Calculations on LiBC (space group P63/mmc) (at 300 K) with r²SCAN yield a cubic forces at classical thermal displacements percent of harmonic of 10, a four phonon percent of heat carrying phonons scattering of 11 and a tunnelling percent of conductivity of 0.00.
Calculations on La(CN2)F (space group Cmcm, no. 63) (T = 300 K) with r²SCAN yield a cubic forces at classical thermal displacements percent of harmonic of 16, a four phonon percent of heat carrying phonons scattering of 12 and a tunnelling percent of conductivity of 11.
Calculations on Rb2Se3 (space group Cmc21, no. 36) (T = 300 K) with r2SCAN+rVV10 yield a cubic forces at classical thermal displacements percent of harmonic of 27, a four phonon percent of heat carrying phonons scattering of 10 and a tunnelling percent of conductivity of 16.
Calculations on NiTi2O2(PO4)2 (space group P21/c, no. 14) (T = 300 K) with r2SCAN+U yield a cubic forces at classical thermal displacements percent of harmonic of 13, a four phonon percent of heat carrying phonons scattering of 9 and a tunnelling percent of conductivity of 9.